{"compound": "SiC", "space_group": "P6_3mc", "system": "Si-site W at the Si-core 90° partial (Shockley type, basal plane), 4H polytype, Burgers vector 1/3⟨1-100⟩, line along ⟨11-20⟩, glide plane (0001), core structure: glide set, with the double-period reconstruction, one defect per 12.3 Å of line", "method": "HSE06 on r²SCAN geometries", "remark": "the same calculation in r2SCAN missed its lab check in Si", "segregation energy to the dislocation with EF at VBM + 0.6 eV, sign chosen so that positive means attraction [eV]": 0.72, "segregation energy to the dislocation with EF at VBM + 2.91 eV, sign chosen so that positive means attraction [eV]": 1.38}
{"compound": "Si", "space_group": "Fd-3m", "system": "cadmium replacing silicon at the Frank partial dislocation bordering an inserted extra plane, Burgers vector 1/3⟨111⟩, line along ⟨110⟩, fault plane (111), core structure: 5/7 ring, with every atom fourfold, one defect per 15.4 Å of line", "method": "HSE06 on r²SCAN geometries", "remark": "the same calculation in r2SCAN missed its lab check", "binding energy to the dislocation (positive = attractive) for a mid-gap Fermi level, charge state 0 at the core and -1 in the bulk [eV]": 2.51, "binding energy to the dislocation in charge state 0 (positive = attractive) [eV]": 2.61}